Computed values

crystal & symmetry & functional & computed minimum direct band gap [eV] & experimental value \\
\hline
As2O3 & Cc & HSE & 5.35 & As2O3 (monoclinic, P21/c): band gap 4.0 eV \\